[r2SCAN-D4//ωB97X-D3(BJ)] gas-phase AlCl(OH2) fragmentation yielding AlCl and H2O (remark: not checked against measurements): bond dissociation energy D_0 = 0.34 eV
[r2SCAN+rVV10] clean Cu(111) surface, reaction ethanedithiol → C2H5S2* + H* (by S-H scission; ethanedithiol = 1,2-ethanedithiol), A = 0.88 nm² per cell (remark: this method missed its lab check on barriers): barrier height measured from the adsorbed state = 0.34 eV, apparent activation energy relative to the separated reactants = -0.89 eV
[LAK on r2SCAN geometries] non-crystalline In2O3, O atom (bonded to 3 In at 2.10 to 2.19 Å), pristine structure from quench run 2 (remark: such values missed their lab check; a learned potential made the glass): NQCC C_Q for ¹⁷O = 3.70 MHz
[r2SCAN ΔSCF on r2SCAN+rVV10 geometries] hydroxylated (-111) surface of monoclinic HfO2 with 2.3 terminal and 2.3 bridging OH groups per nm², Cl atom (in Cl4Ta; bonded to Ta; one of 2 alike) of the adsorbed product of the step O-H* + TaCl5 → O-TaCl4* + HCl, adsorbate coverage of 0.76 per nm² (remark: its lab check passed, but had no case like this; the product may have lower forms): Cl 2p3/2 BE (vs. E_vac of the adsorbate-free surface, one-point calibration to experiment) = 203.63 eV
[r²SCAN] Ti2AlN (space group P63/mmc, no. 194), Cu_Al defect: Cu Bader charge = -1.20 e, atomic magnetic moment of copper = 0.0 μ_B, relaxation volume = -0.8 Å³, closest Cu-Ti contact = 2.82 Å, closest Cu-Al contact = 2.90 Å
[HISS] a Ge dangling bond (backed by two Si and one Ge) near the interface of SiO2 on relaxed Si0.25Ge0.75(001), 1.4 Å into the Si0.25Ge0.75 from interface 1, total charge 0, reaction: Ge• + H2 → Ge-H + H (remark: one path at one site in one model; the released atom ends up bonded, not free; the same calculation in HSE06 missed its lab check): energy barrier from the initial state to the transition state = 1.38 eV, reverse barrier = 1.16 eV, reaction energy = 0.22 eV
[transition-state theory on optB88-vdW//r2SCAN+rVV10] pristine (100) surface of TiN, reaction [C4H9S]* + WCl5 → Cl* + [C4H9S]WCl4 at a full inhibitor layer of butanethiol (bound by BuSH → C4H9S* + ½ H2; 5.6 per nm²), less one molecule per cell,, cell footprint 1.78 nm², gas pressure set to 10 Pa (remark: not checked against measurements; from a constrained structure, not a true saddle; its electronic state is in doubt; the reference layer relaxed to a lower form; the top may be a constrained point on the way into the layer; with estimated vibrations): Arrhenius activation energy of the reaction from the adsorbed state at 400 °C = 1.08 eV, log10 of the surface reaction rate constant relative to the adsorbed state, k in s⁻¹, T = 400 °C = 4.1
[PBEsol on HSE06 geometries] indium gallium zinc oxide (space group P2/m, no. 10), Hg_Ga defect, Ga and Zn ordered in rows, charge 0, spin 1/2, about Cs symmetry, nucleus: Zn with 5 O at 1.98 to 2.18 Å, 2.07 Å from the atom with the most spin, mean of 2 alike: CQ(⁶⁷Zn) = 14.1 MHz, ∫(ρ↑ − ρ↓) dV over the atom's Voronoi cell = 0.006 electrons
[rev-vdW-DF2//r2SCAN+rVV10] (0001) surface of β-Si3N4 bearing 6.0 NH2 and 6.0 NH per nm², after 6.0 NH2 per nm² were replaced by F, reaction NH2(surface) + HF(g) → F(surface) + NH3(g), surface area of 1.50 nm² per cell (remark: not checked against measurements): cumulative average reaction energy up to this coverage, starting from zero = -0.92 eV, mean differential reaction energy over the coverage step from 4.0 per nm² to this coverage = -0.83 eV
[PBEsol] Al2Lu (space group Fd-3m, no. 227), antisite disorder, long-range order parameter S = 0.01, with 1 fully ordered and 0 fully disordered (remark: the lattice partly rebuilt itself on relaxing; a cell changed shape, which a film might not allow): mass density = 6.24 g/cm3, ΔV/V0 vs. the defect-free crystal with equal site count (uncertainty ≥ 0.5 percentage points) = 7.1 %
[PBEsol (partly with r2SCAN force constants) + T-matrix and Boltzmann transport] zinc-blende aluminium arsenide (space group F-43m, no. 216), P_Al defect, defect charge q = 0, n_def = 1 × 10^20 cm^-3, T = 300 K, RTA solution (remark: the same calculation in r2SCAN missed its lab check; from a small supercell, whose images affect the defect strongly; the force constants are rough): frequency below which phonons contribute 50% of κL = 2.4 THz, phonon MFP at 50% thermal conductivity accumulation = 100 nm
[HSE06 on r2SCAN+rVV10 geometries] ZrO2:Ca (Pca2₁, 3.12% cation-site substitution, 1.56% of O sites vacant for charge balance), biaxially strained (+2%) (111) film, single Zr31CaO63 SQS, coherent polarization reversal by exchange of the polar and nonpolar spacer layers: calculated band gap (at the transition state) = 5.30 eV
[r²SCAN] beta-Ga2O3 (space group C2/m), Nb on Ga's site, charge +2, on the Ga site with 6 O at 1.94 to 2.07 Å: average Bader charge of 2 O atoms 1.9 Å from the defect center = -1.22 e, average Bader charge of 2 O atoms 2.0 Å from the defect center = -1.27 e, average Bader charge of 2 O atoms 2.1 Å from the defect center = -1.31 e, Ga Bader charge (one atom, 3.1 Å from the defect center) = 2.00 e, average Bader charge of 3 Ga atoms 3.2 Å from the defect center = 2.00 e, O Bader charge (one atom, 3.3 Å from the defect center) = -1.29 e
[r2SCAN ΔSCF on r2SCAN+rVV10 geometries] (2×2)-O/Ru(0001) (0.25 ML, hcp hollow), C atom (bonded to 3 H and N; one of 8 alike) of intact adsorbed Ti(NMe2)4, adsorbate coverage of 0.99 per nm² (remark: its lab check passed, but had no case like this): C 1s core-level binding energy relative to EF (calibrated against one experimental peak) = 285.23 eV
[r²SCAN] amorphous Ga-Zn mixed oxide with a molar Ga-to-Zn ratio of 1:1, O atom (bonded to 2 Ga and 2 Zn; 2.74 Å from the defect) at interstitial H (charge -1; as H on metal; nearest metals Zn at 1.7 Å, Zn at 1.8 Å, Ga at 2.5 Å, Zn at 3.1 Å and Ga at 3.3 Å) (remark: not checked against measurements; a learned potential made the glass; usually not the lowest form at this charge; without the cell's charged background, about 0.2 eV higher per unit of positive charge; with the core hole its sign may differ): initial-state contribution to the O 1s binding energy shift from the average over O atoms in the defect-free film = -0.43 eV, defect-induced initial-state shift in the O 1s binding energy of the same atom = -0.16 eV
[PBE0-D3(BJ)//ωB97X-D3(BJ)] the gas-phase dissociative ionization e⁻ + LuO → Lu⁺ + O + 2 e⁻ (remark: not checked against measurements): Eth (thermochemical, 0 K) = 12.26 eV